Computed values

Task: estimate the HSE06 hybrid DFT result for orthorhombic Fe4 H4 Ti3 Zr1 (Fmm2, #42) (remark: doubtful: the cells may be in different spin or electronic states, so their differences needn't come from the stated change).
Answer: density of states within about 0.4 eV of the Fermi level 0.325 states/eV per atom and energy of mixing from TiFeH and ZrFeH in the Pmma structure 99.61 meV/atom

Task: estimate the r2SCAN meta-GGA result for a (100) slab of copper(II) niobate (CuNb2O6) (slab thickness of about 11 Å, indexed in the ordered cell, O atoms nearest the surface replaced with S).
Answer: net moment 0.11 μB per atom

Task: estimate the vdW-DF2 result for the trigonal Ga1 O3 Si1 (10-11) surface (P-31m, #162) (10.1 Å thick film).
Answer: calculated smallest direct gap 3.024 eV

Q: What does HSE06 hybrid DFT give for the (11-20) surface of LaIrNi2 (R3m) (6.3 Å film)?
A: The calculated band gap is 0.00 eV.

Q: What does r²SCAN+rVV10 give for monoclinic Fe2 Ge3 Nb2 Sc2 Si1 (Cm, #8)?
A: The energy of formation is -0.52 eV per atom.

Q: What does r2SCAN meta-GGA give for Ti3Pt2PdZn2Al (Amm2) (remark: doubtful: the cells may be in different spin or electronic states, so their differences needn't come from the stated change)?
A: The density of states within about 0.4 eV of the Fermi level is 0.612 states/eV per atom.

Q: What does GGA-PBEsol give for the neutral point defect V(Ta) in hexagonal Rh2 Ta1 (P6_3/mmc, #194) (36-atom supercell)?
A: The density of states within about 0.4 eV of the Fermi level is 0.580 states/eV per atom.

Task: estimate the sX-LDA result for a neutral Te vacancy (next to 2 Cd and 2 Hg) in CdHg4Se3Te2 (Cm) (30-atom cell).
Answer: calculated widest gap near the Fermi level 0.729 eV and calculated gap between filled and empty levels 0.729 eV

Task: estimate the r²SCAN+D3(BJ) result for a nanosheet of rhombohedral Bi2 Po1 Se2 (R3m, #160) (1-layer) (remark: doubtful).
Answer: ionization potential 6.12 eV

Task: estimate the DFT-LDA result for the point defect Au(Sn) in Ruddlesden-Popper dibarium stannate (I4/mmm, #139) (1 of 5 replaced).
Answer: net spin moment of the cell 0.999 μB and largest spin moment on one atom 0.364 μB

Task: estimate the r2SCAN meta-GGA result for the (110) surface of Ba2PoMnO6 (Fm-3m) (8.7 Å film) (remark: not the ground state).
Answer: largest spin moment on one atom 3.553 μB

Q: What does r²SCAN+rVV10 give for the neutral point defect Ru(i) in hexagonal Ba3 Ca1 O9 Ru2 (P6_3/mmc, #194) (30 atoms per supercell, pure elements as reference) (remark: not the ground state)?
A: The defect formation energy is 3.37 eV.

Q: What does v2-sregTM give for the neutral point defect He(i) in orthorhombic Ca1 Zn1 (Cmcm, #63) (24-atom supercell)?
A: The density of states within about 0.4 eV of the Fermi level is 0.739 states/eV per atom.

Task: estimate the OFR2 result for Se substituting for Zn in ilmenite-type ZnTiO3 (R-3) (1 in 8).
Answer: calculated widest gap near the Fermi level 1.506 eV and calculated gap between filled and empty levels 1.379 eV
When undoped ZnTiO3 (R-3) is measured, the band gap is 3.1 eV.

Task: estimate the HISS result for the point defect Bi(Sb) (5-fold site) in tetragonal Mg1 Pd4 Sb3 Sr2 (P-4m2, #115) (x_Bi = 16.7%).
Answer: density of states within about 0.4 eV of the Fermi level 0.308 states/eV per atom

Task: estimate the r2SCAN meta-GGA result for the (110) surface of Fe5CoNi4 (P4/m) (7.9 Å film).
Answer: work function 4.16 eV